Q: What does MACE-MPA-0 (machine-learned potential) give for Ag8 Ga1 (I4/mmm)?
A: The lowest zone-center optical phonon frequency (negative if imaginary) is 72.97 cm^-1.

Task: estimate the DFT (LDA) result for dhcp Al (P63/mmc) (+1.5% biaxial strain in the (0001) plane).
Answer: lowest zone-center optical phonon frequency (negative if imaginary) 84.59 cm^-1

Q: What does SevenNet-0 (machine-learned potential) give for Nb2Cr2CN2 (Imm2)?
A: The lowest zone-center optical phonon frequency (negative if imaginary) is 64.32 cm^-1.

Q: What does rVV10 give for F2 I2 Ru1 (Cmmm) (remark: not the ground state)?
A: The lowest zone-center optical phonon frequency (negative if imaginary) is 95.65 cm^-1.

Q: What does r2SCAN+D3(BJ) give for C2H3P (Cmc21)?
A: The lowest zone-center optical phonon frequency (negative if imaginary) is 65.03 cm^-1.

Q: What does DFT-PBEsol give for Mn4 Ni3 Pd2 Pt1 (P4mm)?
A: The lowest zone-center optical phonon frequency (negative if imaginary) is 60.54 cm^-1.

Task: estimate the DFT-PBEsol result for Ge1 Hf6 Si1 (Pm3̄).
Answer: lowest zone-center optical phonon frequency (negative if imaginary) 72.30 cm^-1

Q: What does vdW-DF-C09 give for Cs1 Sb1 Sn1 (P6₃mc)?
A: The lowest zone-center optical phonon frequency (negative if imaginary) is 35.42 cm^-1.

Q: What does PET-OMat-S (machine-learned potential) give for Co2 Ir1 Nb1 (Fm3̄m)?
A: The lowest zone-center optical phonon frequency (negative if imaginary) is 86.22 cm^-1.

Experimentally, GeS2 (amorphous) has a refractive index of 2.2 (at 589 nm).
Task: estimate the DFT-PBEsol result for tetragonal germanium(IV) sulfide (I4̄2d).
Answer: lowest zone-center optical phonon frequency (negative if imaginary) 90.65 cm^-1, mean electronic dielectric constant ε_∞ 6.080, orientationally averaged refractive index in the long-wavelength limit 2.466 and signed birefringence (n_ε − n_ω) 0.058

Task: estimate the MACE-MPA-0 (machine-learned potential) result for cubic cesium lead trichloride.
Answer: lowest zone-center optical phonon frequency (negative if imaginary) 18.34 cm^-1

Q: What does DFT-HSE06 give for Mo3 W4 (R3̄m)?
A: The lowest zone-center optical phonon frequency (negative if imaginary) is 145.9 cm^-1.

Q: What does DFT-PBEsol give for niccolite (nickel arsenide) (-1.5% equibiaxial strain in (101̄0))?
A: The lowest zone-center optical phonon frequency (negative if imaginary) is 110.2 cm^-1.

Task: estimate the PET-OMat-S (machine-learned potential) result for OsFeP2 (P21/m).
Answer: lowest zone-center optical phonon frequency (negative if imaginary) 89.77 cm^-1

Task: estimate the DFT-PBEsol result for MgBeSi2As4 (I-4).
Answer: lowest zone-center optical phonon frequency (negative if imaginary) 84.31 cm^-1

Task: estimate the PET-OMat-S (machine-learned potential) result for Al5 B2 In1 N8 (P3m1).
Answer: lowest zone-center optical phonon frequency (negative if imaginary) 63.44 cm^-1